{"formula": "β-Ga₂O₃", "case": "Al_Ga–Al_Ga pair, charge 0, on the Ga site with 6 O at 1.94 to 2.08 Å, atom: Al with 6 O at 1.88 to 2.01 Å, part of the defect", "xc": "r2SCAN ΔSCF", "remark": "such values missed their lab check, which had only other elements", "Al 2p XPS chemical shift vs. Al on the Ga site (q = 0) [eV]": 0.02, "initial-state component of the Al 2p XPS chemical shift, referenced to aluminum substituting for gallium in the 0 charge state [eV]": 0.02, "core-hole screening contribution to the Al 2p binding-energy shift with respect to substitutional Al_Ga with charge 0 [eV]": 0.00}